{"formula": "Si3N2H3Cl11", "sg": "R3, rhombohedral", "xc": "r²SCAN+D4", "enthalpy of formation [eV per atom]": -1.06}
{"formula": "potassium niobium tungsten oxide (KNbWO6)", "sg": "Ima2, orthorhombic", "xc": "DFT-r2SCAN", "enthalpy of formation [eV per atom]": -2.60}
{"formula": "Cs6AsBr2Cl", "sg": "P21/c, monoclinic", "xc": "r²SCAN+rVV10", "enthalpy of formation [eV per atom]": -1.38}
{"formula": "CdCl2", "sg": "P-3m1", "xc": "HSEsol", "enthalpy of formation [eV per atom]": -1.25, "experiment": "CdCl2 (C19, R-3m): formation enthalpy -391.5 kJ/mol (298.15 K)"}
{"formula": "strontium iron nitride (SrFe2N3)", "sg": "Cc, monoclinic", "xc": "DFT-r2SCAN", "enthalpy of formation [eV per atom]": -0.30}
{"formula": "LaCrSbO6", "sg": "C2", "xc": "r²SCAN+U", "enthalpy of formation [eV per atom]": -2.47}
{"formula": "BaNi2F6", "sg": "Fm-3m", "xc": "r²SCAN+U", "enthalpy of formation [eV per atom]": -2.93}
{"formula": "lithium lutetium oxide (LiLuO2)", "sg": "C2/c, monoclinic", "xc": "DFT-HSE06", "enthalpy of formation [eV per atom]": -2.99}